First-principles data

the PbLaO (102) surface in P4/nmm was studied in RPBE, where its adsorption energy of H by RPBE equals -0.12 eV. Within the study of a defect (r2SCAN, against HSE06's band edges, with one trapped carrier's self-interaction removed), Sb on Zr's site in Pb3ZrTi2O9 in Pmm2 is found to have a defect's formation energy in mid-gap, under the growth that favours it of -0.29 eV. Within DFT-r2SCAN, ScVO3 in Ibca (remark: the magnetic order is undecided) is found to have a largest atomic moment of 1.55 μB, a magnetisation of 0.42 T and a lead of parallel spins over the best other order of 0.0 meV per magnetic atom. the Nb4SiC2 (023) surface in Cmcm was studied in DFT-r2SCAN, where its work function equals 3.75 eV. wurtzite-derived Mg2SbN3 in Cmc2_1 was studied in the study of doping limits (r2SCAN, against HSE06's band edges), where its n-type doping limit below the conduction-band bottom equals -0.63 eV, its p-type doping limit above the valence-band top equals 0.89 eV and its higher doping limit equals 0.89 eV. Within DFT-r2SCAN, Sr2NiIrO6 in I4/m is found to have a largest atomic moment of 1.70 μB, a magnetisation of 0.00 T and a lead of parallel spins over the best other order of -9 meV per magnetic atom. Within the single-layer tool (HSE06, on r2SCAN+rVV10's structure), As2Te2S in R-3m is found to have a band gap of a free layer in HSE06 of 1.38 eV. The (10-11) surface of Hf4N3 in R3m was studied in r2SCAN+rVV10, where its surface energy equals 2.34 J/m2. Within DFT-r2SCAN, the Zr3Nb2Ge3 (11-22) surface in P6_3/mcm is found to have a surface energy of 2.01 J/m2. Within DFT-r2SCAN, orthorhombic La2CoO4 in Cmce (face: (0 1 0)) is found to have a surface energy of the lowest termination of (010) of 1.09 J/m². Within DFT-r2SCAN, NiZnGa in P4_2/mmc is found to have a net moment of 0.00 μB/atom. Within DFT-r2SCAN, the W3Cr (311) surface in Fm-3m is found to have a surface energy of 3.63 J/m2.